Simulation summary

r²SCAN run on ordered Hf0.5Zr0.5Rh (Amm2) finished: Vzz at the Hf nucleus = 8.59 ×10²¹ V/m², asymmetry parameter of the electric field gradient at Hf = 0.70, magnitude of the Hf quadrupole coupling constant = 700 MHz, highest NQR transition frequency for Hf = 142 MHz, Vzz at the Zr nucleus = 4.26 ×10²¹ V/m², asymmetry parameter of the electric field gradient at Zr = 0.74
r²SCAN run on La7Y (P-6m2) finished: Vzz at the Y nucleus = 0.75 ×10²¹ V/m², asymmetry parameter of the electric field gradient at Y = 0.00
r²SCAN+rVV10 run on La4SbP2 (Cmcm) finished: Vzz at the Sb nucleus = -9.13 ×10²¹ V/m², asymmetry parameter of the electric field gradient at Sb = 0.84, magnitude of the Sb quadrupole coupling constant = 120 MHz, highest NQR transition frequency for Sb = 32.5 MHz, Vzz at the P nucleus = -0.62 ×10²¹ V/m², asymmetry parameter of the electric field gradient at P = 0.56
r²SCAN run on Mg2Au4Ga (C2/m) finished: Vzz at the Mg nucleus = 1.03 ×10²¹ V/m², asymmetry parameter of the electric field gradient at Mg = 0.21, magnitude of the Mg quadrupole coupling constant = 4.94 MHz, highest NQR transition frequency for Mg = 1.47 MHz, Vzz at the Ga nucleus = -4.09 ×10²¹ V/m², asymmetry parameter of the electric field gradient at Ga = 0.19
r²SCAN+rVV10 run on Rb3Sc3ZrSe8 (R-3m) finished: Vzz at the Rb nucleus = -6.71 ×10²¹ V/m², asymmetry parameter of the electric field gradient at Rb = 0.56, magnitude of the Rb quadrupole coupling constant = 21.6 MHz, highest NQR transition frequency for Rb = 11.4 MHz, Vzz at the Sc nucleus = -0.34 ×10²¹ V/m², asymmetry parameter of the electric field gradient at Sc = 0.92
r²SCAN+rVV10 run on C16H10Br2F4N6O2 (P-1) finished: Vzz at the O nucleus = -13.7 ×10²¹ V/m², asymmetry parameter of the electric field gradient at O = 0.47, magnitude of the O quadrupole coupling constant = 8.50 MHz, highest NQR transition frequency for O = 2.45 MHz, Vzz at the Br nucleus = 85.5 ×10²¹ V/m², asymmetry parameter of the electric field gradient at Br = 0.10
r²SCAN run on Y5BSe4 (I4/m) finished: Vzz at the B nucleus = 0.59 ×10²¹ V/m², asymmetry parameter of the electric field gradient at B = 0.00, magnitude of the B quadrupole coupling constant = 0.584 MHz, highest NQR transition frequency for B = 0.292 MHz, Vzz at the Se nucleus = 3.36 ×10²¹ V/m², asymmetry parameter of the electric field gradient at Se = 0.30
r²SCAN+rVV10 run on C4H9NO3 (P212121) finished: Vzz at the N nucleus = 2.45 ×10²¹ V/m², asymmetry parameter of the electric field gradient at N = 0.32, magnitude of the N quadrupole coupling constant = 1.21 MHz, highest NQR transition frequency for N = 1.01 MHz
r²SCAN run on Sr6PtAg2N (P21/c) finished: Vzz at the Ag nucleus = 2.76 ×10²¹ V/m², asymmetry parameter of the electric field gradient at Ag = 0.39, Vzz at the N nucleus = 0.57 ×10²¹ V/m², asymmetry parameter of the electric field gradient at N = 0.35, magnitude of the N quadrupole coupling constant = 0.283 MHz, highest NQR transition frequency for N = 0.237 MHz
r²SCAN+rVV10 run on Hg5I2 (C2/m) finished: Vzz at the I nucleus = 48.6 ×10²¹ V/m², asymmetry parameter of the electric field gradient at I = 0.25, magnitude of the I quadrupole coupling constant = 809 MHz, highest NQR transition frequency for I = 240 MHz
r²SCAN run on Sr3Rh2Sn4 (C2/m) finished: Vzz at the Rh nucleus = 4.46 ×10²¹ V/m², asymmetry parameter of the electric field gradient at Rh = 0.67
r²SCAN run on Mg3P2 (Ia-3) finished: Vzz at the Mg nucleus = -1.07 ×10²¹ V/m², asymmetry parameter of the electric field gradient at Mg = 0.65, magnitude of the Mg quadrupole coupling constant = 5.16 MHz, highest NQR transition frequency for Mg = 1.45 MHz